Crystal & Space group & Method & Mean atomic volume [Å³ per atom] \\
\hline
In$_{2}$HfZrSi$_{2}$ & No. 164 & DFT-PBE & 19.5 \\
Ag$_{2}$CeYSe$_{4}$ & No. 12 & MACE-MPA-0 (machine-learned potential) & 25.1 \\